hydroxylated (101) face of α-cristobalite SiO2 with 4.9 OH nm⁻² present as single silanols, band of the antisymmetric C-H stretch of CH3 bonded to C (4 modes per cell) at the reacting site after the step O-H* + Hf(MeCp)2Me(OMe) → O-Hf(MeCp)2Me* + MeOH, 1.6 nm² cell / r2SCAN+rVV10 (remark: such values missed their lab check in r2SCAN+rVV10; the product may have lower forms) / harmonic vibrational frequency (intensity-weighted average): 3092 1/cm / 0→1 transition wavenumber (Morse oscillator estimate): 2962 1/cm / harmonic band position after H → D exchange: 2289 1/cm
monoclinic hafnium(IV) oxide, Hf vacancy neighboring H in an interstitial position, net spin 0 μB at charge +1 and 1 μB at charge 0, in a metastable form at charge 0 / HISS (remark: a lower electronic state was found; the carrier changes its orbital on the way; one vibration describes it poorly; such barriers missed their lab check, and real ones can be far lower) / Eb (Marcus), electron capture, q = +1: 0.04 eV
4H-carborundum, C interstitial neighboring O in an interstitial position, net spin 1 μB at charge +1 and 0 μB at charge 0 / r²SCAN / generalised configuration coordinate offset ΔQ between the +1 and 0 charge states: 2.09 amu^½ Å / maximum atomic displacement between charge states +1 and 0: 0.41 Å
corundum (aluminum(III) oxide), Ta in an interstitial position, net spin 2 μB at charge -1 and 1 μB at charge -2, in a metastable form at charge -2 / HISS (remark: one charge is never the lowest (negative U); the spin is unsure; such barriers missed their lab check, and real ones can be far lower) / classical barrier for electron capture at charge state -1 (configuration-coordinate diagram): 0.04 eV / Eb (Marcus), electron capture, q = -1: 0.04 eV
amorphous InGaZnO4 of low density (5.53 g/cm³), O atom (bonded to 2 Ga and 1 Zn; 3.31 Å from the defect) at an O vacancy holding one H (charge -1; as H on metal; the missing O was bonded to 1 Ga and 2 Zn; nearest metals Zn at 1.2 Å, Zn at 1.8 Å, Ga at 1.9 Å, Zn at 3.3 Å and Ga at 3.8 Å) / LAK on r2SCAN geometries (remark: such values missed their lab check; a learned potential made the glass; it may ionize in a larger cell; metals trap two of the electrons, and in HSE06 such forms are almost never as stable as charge +1) / ¹⁷O C_Q: 4.08 MHz